DFT results

We ran RPBE//rev-vdW-DF2 on H adlayer on the Si-terminated t-MoSi2(112) surface (in-plane cell area 1.24 nm²) (remark: not checked against measurements) and found that its mean formation energy per adsorbate (0.8 per nm², against H2(g)) is -0.47 eV, its mean formation energy per adsorbate (2.4 per nm², against H2(g)) is -0.42 eV, its mean formation energy per adsorbate (4.8 per nm², against H2(g)) is -0.33 eV, its mean formation energy per adsorbate (7.3 per nm², against H2(g)) is -0.28 eV, its mean formation energy per adsorbate (9.7 per nm², against H2(g)) is -0.26 eV and its mean formation energy per adsorbate (12.1 per nm², against H2(g)) is -0.16 eV.